1. FeZrF6 (Fm-3m), neutral Fe vacancy, 32-atom cell, from the pure elements: r²SCAN (remark: doubtful: the run may have ended in a false, metastable or unconverged electronic or spin state) E_f 1.90 eV
2. CdZn5S4Te2 (P3m1), neutral Zn vacancy (V_{Zn}) (site 5 of 5), 36-atom supercell, referenced to the pure elements: rMS-RPBEl (remark: doubtful: it includes the strain energy of another functional's geometry) E_f 3.30 eV
3. Cs2IrPdO6 (P-3m1), neutral H interstitial (H_{i}), 30-atom supercell, referenced to the pure elements: vdW-DF-C09 (remark: not the ground state; doubtful: it includes the strain energy of another functional's geometry) E_f -0.96 eV
4. Ba3In2WO9 (P-3m1), neutral In-on-Ba antisite (site 2 of 2), 45-atom cell, from the pure elements: LDA (remark: doubtful: it includes the strain energy of another functional's geometry) E_f 5.30 eV
5. IrSn4 (C2/m), neutral Ir vacancy, 30-atom cell, Ir-rich: PET-MAD-S 1.6 (machine-learned potential) E_f 1.89 eV
6. SrLa3Al8 (Cm), neutral La vacancy (V_{La}) (next to 12 Al, 1 La and 3 Sr), 36-atom supercell, referenced to the pure elements: HSE06 (remark: doubtful: it includes the strain energy of another functional's geometry) E_f 2.18 eV
7. Zr3V2Ge3 (P6_3/mcm), neutral native Zr interstitial (Zr_{i}), 32-atom supercell, referenced to the pure elements: r²SCAN+D3(BJ)-ATM E_f 3.67 eV
8. PtZn2Al (P6_3/mmc), neutral Al vacancy (V_{Al}), 32-atom supercell, referenced to the pure elements: PBEsol (remark: doubtful) E_f 1.79 eV
9. BaTl2Cr2O8 (R-3m), neutral Tl-on-Cr antisite, 26-atom cell, from the pure elements: r²SCAN (remark: doubtful) E_f 11.20 eV
10. La7YCo3 (P3), neutral La vacancy (V_{La}) (site 2 of 3), 33-atom supercell, referenced to the pure elements: HSE06 (remark: doubtful: it includes the strain energy of another functional's geometry) E_f 1.01 eV
11. Cd6HgS5Se2 (R3m), neutral S vacancy (V_{S}) (site 4 of 5), 42-atom supercell, referenced to the pure elements: LDA (remark: doubtful: it includes the strain energy of another functional's geometry) E_f 3.23 eV
12. RbNaPtF6 (P312), neutral Ar interstitial, 27-atom cell, from the pure elements: SCAN (remark: doubtful: it includes the strain energy of another functional's geometry) E_f 0.41 eV
13. Th3P4-type Th3Sb4, neutral H interstitial (H_{i}), Sb-rich case, periodic cell with 28 atoms: PET-OMat-S (machine-learned potential) E_f 0.43 eV
14. Sr2FeNiO6 (Fm-3m), neutral Fe vacancy (V_{Fe}), 40-atom supercell, referenced to the pure elements: r²SCAN E_f 8.28 eV
15. TeO3 (P6_322), neutral Te vacancy (V_{Te}), O-rich case, periodic cell with 48 atoms: MACE-MPA-0 (machine-learned potential) E_f 7.25 eV
16. TiMo2TaS8 (P-6m2), neutral Ta-on-Mo antisite defect (Ta_{Mo}), 36-atom supercell, referenced to the pure elements: r²SCAN+rVV10 E_f -0.68 eV